ordered Ge0.6Si0.4 [R3m, No. 160], -2.4% biaxial strain in (0001), no Poisson relaxation / Tersoff (force field) / strain energy E_s 17.51 meV atom⁻¹ / mean in-plane normal stress in the tension-positive convention -5.707 GPa